First-principles data

formula  case  theory  remark  shift of the vacuum level from the unmodified surface, relative to the potential deep in the slab [eV]
initially bare AlN(10-10), after replacing 3.2 N per nm² by 3 F each  0.93 nm² cell  RPBE//r2SCAN+rVV10  -  3.47
pristine monoclinic HfO₂(1̄11) slab after swapping 1.5 O atoms per nm² for 2 F atoms each  periodic surface cell, 1.31 nm² in area  rev-vdW-DF2//r2SCAN+rVV10  -  0.11
α-cristobalite SiO₂(101) bearing 4.9 single silanols per nm², after substitution of 2.5 OH per nm² by F  periodic surface cell, 1.63 nm² in area  rev-vdW-DF2//r2SCAN+rVV10  -  0.39
initially bare bixbyite Y₂O₃(111) surface after replacement of 0.5 O/nm² with Cl (2 Cl per O replaced)  periodic surface cell, 1.94 nm² in area  HSE06//r2SCAN+rVV10  -  0.34
restructured hexagonal La₂O₃(0001) surface, hydroxylated with OH groups, onto which 6.7 HF per nm² have been adsorbed  periodic surface cell, 1.20 nm² in area  RPBE//r2SCAN+rVV10  a rebuilt layer, which a real surface needn't reach  1.01
hydroxylated α-Al₂O₃(0001) (15.3 nm⁻² bridging OH) with 0.7 nm⁻² adsorbed HF  periodic surface cell, 1.37 nm² in area  RPBE//r2SCAN+rVV10  a rebuilt layer, which a real surface needn't reach  0.08
(101)-oriented anatase-phase TiO₂ with HBr adsorbed on its previously bare surface at an areal density of 5.2 nm⁻²  periodic surface cell, 1.16 nm² in area  rev-vdW-DF2//r2SCAN+rVV10  -  0.66
Si0.5Ge0.5(100)-(2×1), with one Cl on each dimer atom, after adsorbing 3.3 O per nm²  1.23 nm² cell  rev-vdW-DF2//r2SCAN+rVV10  a rebuilt layer, which a real surface needn't reach; one random arrangement of the alloy; r2SCAN+rVV10 missed its lab check on level shifts  0.00
initially bare bixbyite In2O3(111), after replacing 10.1 O per nm² by S  periodic surface cell, 1.78 nm² in area  rev-vdW-DF2//r2SCAN+rVV10  a rebuilt layer, which a real surface needn't reach  0.94
restructured amorphous Si₃N₄ surface bearing NH₂ and NH following uptake of 1.7 HCl per nm²  periodic surface cell, 1.16 nm² in area  RPBE//r2SCAN+rVV10  a rebuilt layer, which a real surface needn't reach; one patch of a glass that a learned potential made  0.52
hydroxylated (1̄11)-oriented monoclinic ZrO₂ with 4.5 bridging OH nm⁻², plus 1.5 adsorbed HF nm⁻²  periodic surface cell, 1.33 nm² in area  HSE06//r2SCAN+rVV10  a rebuilt layer, which a real surface needn't reach  0.11
InGaZnO₄ (amorphous, initially bare) after O → S substitution at 0.9 nm⁻²  periodic surface cell, 1.16 nm² in area  rev-vdW-DF2//r2SCAN+rVV10  one patch of a glass that a learned potential made  0.07
fluorinated rutile SnO₂(110) (4.7 terminal F/nm², 4.7 bridging F/nm²) after replacement of 3.1 O/nm² with 2 F each  periodic surface cell, 1.29 nm² in area  RPBE//r2SCAN+rVV10  a rebuilt layer, which a real surface needn't reach; sensitive to the slab's thickness  0.77
Si(110) with one H on every top Si atom after H→Br exchange of 9.6 per nm²  periodic surface cell, 1.25 nm² in area  rev-vdW-DF2//r2SCAN+rVV10  a rebuilt layer, which a real surface needn't reach; r2SCAN+rVV10 missed its lab check on level shifts  0.92
germanium (100) surface, initially bare with p(2×2) buckled dimers, with 7.8 × 10¹⁴ Br atoms/cm² adsorbed  periodic surface cell, 1.28 nm² in area  HSE06//r2SCAN+rVV10  a rebuilt layer, which a real surface needn't reach; r2SCAN+rVV10 missed its lab check on level shifts  1.21
hydroxyl-covered β-Ga₂O₃(010) (5.8 bridging and 5.8 terminal OH/nm²) after OH-to-Br ligand exchange at 8.7 sites/nm²  periodic surface cell, 1.37 nm² in area  rev-vdW-DF2//r2SCAN+rVV10  a rebuilt layer, which a real surface needn't reach  1.70